Simulation summary

Calculations on monoclinic CaGa₄O₇ (C2/c) (applied [100]–[010] shear of +4.5%) with HSE06 hybrid DFT (remark: doubtful: the cell may not be fully relaxed) yield a calculated smallest direct gap of 4.433 eV.

Calculations on rhombohedral PbB₂SnO₆ (R3̄) with DFT (PBEsol) (remark: doubtful: two programs disagree under PBEsol) yield a hole mass (harmonic mean over directions) of 1.837 m_e.

Calculations on CuAu-ordered Ga2PAs (P-4m2) with PET-OMat-S (machine-learned potential) yield a volume of 22.3 Å³/atom.

With r2SCAN meta-GGA, we obtain for Hg2ZnSSe2 (Cmc21) a formation energy of -0.44 eV/atom.

With DFT (PBEsol), we obtain for MgCN2 (R-3m) a hole mass (harmonic mean over directions) of 1.176 m_e.

With HSE06 hybrid DFT, we obtain for SrMgGa4 (P-6m2) a density of states within about 0.2 eV of the Fermi level of 0.222 states/eV per atom.

With HSE06 hybrid DFT, we obtain for SrPd3Cu2 (P6/mmm) a calculated band gap of 0.00 eV.

With rVV10, we obtain for monoclinic Si₅H₁₀N₂Te₂ (C2/c) (pressure: 6 GPa) a hole mass (harmonic mean over directions) of 0.779 m_e.

Calculations on rhombohedral Na₄CuP₂ (R3̄m) with HSE06 hybrid DFT yield a calculated band gap of 0.00 eV.

With PET-OMat-S (machine-learned potential), we obtain for Bi2AsSeCl (I-4m2) a lowest optical phonon at the zone centre (negative if imaginary) of -81.25 cm⁻¹.

With r2SCAN meta-GGA, we obtain for ZnGaAlS4 (I-4) (at 0.5 GPa) a calculated band gap of 3.56 eV.

With HSE06 hybrid DFT, we obtain for Ga5Al3P8 (Amm2) a calculated smallest direct gap of 2.296 eV.

With DFT (PBEsol), we obtain for SrCa2Cu9 (R-3m) (remark: doubtful: the average over energy may be far from the value at the Fermi level itself, and can even change the other way) a density of states within about 0.4 eV of the Fermi level of 0.451 states/eV per atom.

Calculations on cubic Zr₃InN (Pm3̄m) with PET-OMAD-S (machine-learned potential) yield a volume of 17.8 Å³/atom.

Calculations on Mn2Fe3Ni2 (I4mm) (-2% biaxial strain in the (110) plane) with r2SCAN meta-GGA (remark: doubtful) yield a net magnetic moment of 1.25 μB/atom.

In the lab, PtS (tetragonal, B17, P42/mmc) shows a band gap of 0.64 eV (polycrystal, thermal gap, p-type). With DFT (PBEsol), we obtain for PtS (P42/mmc) (+1.5% biaxial strain in the (001) plane, other dimensions held) a calculated smallest direct gap of 0.443 eV.

Calculations on Ta5VPt2 (P-4m2) (spins alternating (100) planes) with DFT (PBEsol) yield a volume of 16.4 Å³/atom.

Measurements on Ga2Te3 (α, F-43m) find a formation enthalpy of -239 kJ/mol. With DFT (PBEsol), we obtain for hexagonal Ga₂Te₃ (P6₁) a formation energy of -0.27 eV/atom.

Calculations on hexagonal SrAuAs (P6̄m2) (biaxially strained by +2.4% in the (0001) plane) with PET-OMat-S (machine-learned potential) yield an energy relative to the unstrained cell of 13.92 meV/atom and a mean in-plane stress, positive in tension of 3.498 GPa.

With HSE06 hybrid DFT, we obtain for hexagonal VAlO₃ (P6₃/mmc) (magnetic configuration: parallel) (remark: doubtful) a calculated band gap of 2.89 eV.

Calculations on trigonal ordered TiS₀.₂Se₁.₈ (P3m1) (lattice fixed to that of Hf₅SSe₉) with HSE06+D3(BJ) yield a calculated smallest direct gap of 0.791 eV.

With HSE06 hybrid DFT, we obtain for monoclinic Ba₂AcLaO₄I₂ (Cm) an energy relative to the Amm2 order with 53% unlike pairs of -5.397 meV/atom.

Calculations on Zr2S3Se (Fmm2) with GFN1-xTB (tight binding) yield a volume of 19.5 Å³/atom.

Calculations on TiVCrN3 (P3m1) with DFT-LDA yield a calculated band gap of 0.00 eV.

Calculations on orthorhombic ZrSnTe₄ (Cmc2₁) with PET-OMat-S+D3(BJ) (machine-learned potential) yield a formation energy of -0.56 eV/atom.

Calculations on monoclinic AgCu₂Sn₄ (C2/m) with r2SCAN meta-GGA yield a mean distance from the Ag site to its 8 nearest neighbours of 2.844 Å.

With mTASK, we obtain for rhombohedral SnPbSi₄CGe₅ (R3) a density of states within about 0.4 eV of the Fermi level of 0.092 states/eV per atom.

Calculations on monoclinic C₄H₁₀N₂S₄ (P2₁/c) (pressure: 6 GPa) with HSE06+D3(BJ) yield a calculated band gap of 0.00 eV.

Calculations on tetragonal Hf₂Pd₃Ag (P4mm) with r2SCAN meta-GGA yield a formation energy of -0.69 eV/atom.

Calculations on tetragonal ordered Y₄FeIn₀.₅Ga₂.₅ (I4/mmm) (lattice fixed to that of Sc₈Fe₂InGa₅) with DFT (PBEsol) yield a density of states within about 0.4 eV of the Fermi level of 0.552 states/eV per atom.

With TASK, we obtain for monoclinic Pb₂CoWO₆ (C2/m) a largest spin moment on one atom of 2.768 μB.

As measured, unstrained Al (phase not stated) has a band gap of 0 eV (a metal, no gap). Calculations on hcp Al (P63/mmc) (+5.4% shear strain between [0001] and [11-20]) with DFT (PBEsol) yield a calculated band gap of 0.00 eV.